First-principles data

- gas-phase reaction Zn(OiPr)2 + NH3 → Zn(NH2)(OiPr) + iPrOH: r2SCAN-D4//PBE0-D3(BJ) (remark: not checked against measurements; the saddle lies below the separated products; the reactants first form a complex; the barrier from the reactants' complex may be much higher) enthalpy of activation, ΔH‡, at T = 298 K for a single step, with separated reactants as the zero of enthalpy -8.7 kJ mol⁻¹
- the gas-phase ligand exchange SiH2Cl2 + AlH3 → SiH3Cl + AlH2Cl: ωB97M-V//ωB97X-D3(BJ) (remark: not checked against measurements) activation enthalpy ΔH‡ at 298 K for the singlet pathway from isolated reactants 0.8 kJ mol⁻¹
- gas-phase reaction Cu(OiPr) → CuH + Me2CO: ωB97M(2)//PBE0-D3(BJ) (remark: not checked against measurements) one-step enthalpic barrier at 298 K 97.2 kJ mol⁻¹
- the gas-phase addition MoO2I2 + NH3 → MoO(NH2)(OH)I2: PW6B95-D3(BJ)//ωB97X-D3(BJ) (remark: not checked against measurements) activation enthalpy ΔH‡ at 298 K for the singlet pathway from isolated reactants 95.0 kJ mol⁻¹
- addition RuOF₄(g) + H₂O(g) → Ru(OH)₂F₄(g): r2SCAN-D4//ωB97X-D3(BJ) (remark: not checked against measurements; spin-contaminated) activation enthalpy ΔH‡ at 298 K for the singlet pathway from isolated reactants 99.6 kJ mol⁻¹
- gas-phase reaction Mg(OEt)2 → Mg(OH)(OEt) + C2H4: ωB97M(2)//PBE0-D3(BJ) (remark: not checked against measurements) one-step enthalpic barrier at 298 K 259.0 kJ mol⁻¹
- gas-phase reaction AlEt2Cl + HF → AlEt2F + HCl: ωB97M-V//PBE0-D3(BJ) (remark: not checked against measurements; the saddle lies below the separated products; the reactants first form a complex; the barrier from the reactants' complex may be much higher) enthalpy of activation, ΔH‡, at T = 298 K for a single step, with separated reactants as the zero of enthalpy -38.9 kJ mol⁻¹, activation Gibbs energy ΔG‡ at 298 K and 1 bar for a single step, with separated reactants as the zero of energy 6 kJ mol⁻¹, activation Gibbs energy ΔG‡ at 500 K and 1 bar for a single step, with separated reactants as the zero of energy 37 kJ mol⁻¹, activation Gibbs energy ΔG‡ at 700 K and 1 bar for a single step, with separated reactants as the zero of energy 68 kJ mol⁻¹
- TaCl₅ + HN(CH₃)₂ → Ta(N(CH₃)₂)Cl₄ + HCl (protonolysis, gas phase): ωB97M-V//ωB97X-D3(BJ) (remark: this method missed its lab check on activation energies) activation enthalpy ΔH‡ at 298 K for the singlet pathway from isolated reactants 32.5 kJ mol⁻¹
- gas-phase reaction Pt(MeCp)Me3 + SiH4 → Pt(MeCp)HMe2 + SiH3Me: PBE0-D3(BJ) (remark: not checked against measurements; oxidative addition wasn't searched) enthalpy of activation, ΔH‡, at T = 298 K for a single step, with separated reactants as the zero of enthalpy 148.7 kJ mol⁻¹, ΔS‡ (298 K, 1 bar), one step, relative to separated reactants -158 J/(mol K)
- gas-phase reaction SiH3Cl + HF → SiH2FCl + H2: r2SCAN-D4//PBE0-D3(BJ) (remark: not checked against measurements; the barrier from the reactants' complex may be much higher) enthalpy of activation, ΔH‡, at T = 298 K for a single step, with separated reactants as the zero of enthalpy 96.1 kJ mol⁻¹
- the gas-phase reaction Ir(MeCp)(C2H4)2 + NH3 → Ir(NH2)(C2H4)2 + MeCpH: PBE0-D3(BJ) (remark: not checked against measurements; the saddle lies below the separated products; the barrier from the reactants' complex may be much higher) enthalpy of activation, ΔH‡, at T = 298 K for a single step, with separated reactants as the zero of enthalpy 147.8 kJ mol⁻¹, ΔS‡ (298 K, 1 bar), one step, relative to separated reactants -168 J/(mol K)
- the gas-phase reaction SnBr4 + H2O → SnBr3(OH) + HBr: PBE0-D3(BJ) (remark: not checked against measurements; the saddle lies below the separated products; the barrier from the reactants' complex may be much higher) enthalpy of activation, ΔH‡, at T = 298 K for a single step, with separated reactants as the zero of enthalpy 72.3 kJ mol⁻¹, ΔS‡ (298 K, 1 bar), one step, relative to separated reactants -128 J/(mol K)
- gas-phase reaction GaI3 + H2O → GaI2(OH) + HI: ωB97M(2)//PBE0-D3(BJ) (remark: not checked against measurements; the saddle lies below the separated products; the barrier from the reactants' complex may be much higher) enthalpy of activation, ΔH‡, at T = 298 K for a single step, with separated reactants as the zero of enthalpy 56.9 kJ mol⁻¹
- gas-phase reaction Rh(EtCp)(cod) + H2 → RhH(cod) + EtCpH, cod: 1,5-cyclooctadiene: ωB97M-V//PBE0-D3(BJ) (remark: not checked against measurements; the saddle lies below the separated products; oxidative addition wasn't searched) enthalpy of activation, ΔH‡, at T = 298 K for a single step, with separated reactants as the zero of enthalpy 167.1 kJ mol⁻¹, activation Gibbs energy ΔG‡ at 298 K and 1 bar for a single step, with separated reactants as the zero of energy 200 kJ mol⁻¹, activation Gibbs energy ΔG‡ at 500 K and 1 bar for a single step, with separated reactants as the zero of energy 224 kJ mol⁻¹, activation Gibbs energy ΔG‡ at 700 K and 1 bar for a single step, with separated reactants as the zero of energy 249 kJ mol⁻¹
- gas-phase reaction TeH(iBu) → TeH2 + Me2C=CH2: PBE0-D3(BJ) (remark: not checked against measurements) one-step enthalpic barrier at 298 K 205.5 kJ mol⁻¹, Δ‡S (one step, 298 K, 1 bar) 39 J/(mol K)
- gas-phase reaction cyclo[CH2CHCHCH2CHCHCHCH] → cyclo[CHCHCHCHCHCHCHCH] + H2: r2SCAN-D4//PBE0-D3(BJ) (remark: the same calculation in ωB97M-V missed its lab check on main-group barriers) enthalpy barrier at 298 K for one step 261.7 kJ mol⁻¹